{"formula": "CaMgRh2N2", "sg": "Fmmm", "xc": "TPSS", "remark": "doubtful: it includes the strain energy of another functional's geometry", "energy of mixing from CaRhN and MgRhN in the P42/mmc structure [meV/atom]": 10.23}